Calculations on an interstitial F atom adjacent to N incorporated on the O sublattice (F$_{i}$–N$_{O}$) in m-HfO$_{2}$ (charge -1, spin 1/2, on the O site with 3 Hf at a mean 2.08 Å, about C1 symmetry, nucleus: Hf with 7 O at 2.04 to 2.25 Å, 4.37 Å from the atom with the most spin) with DFT-HSE06 (remark: this charge is never the stable one; the isotropic part lacks core polarization) yield an isotropic ¹⁷⁷Hf hyperfine coupling a of 7.63 MHz and an axial ¹⁷⁷Hf hyperfine coupling b (A∥ = a + 2b) of 1.06 MHz.